- Cd2PbTe3 in C2/c: DFT-r2SCAN ⟨d⟩ from the Te site to its 6 NNs 3.119 Å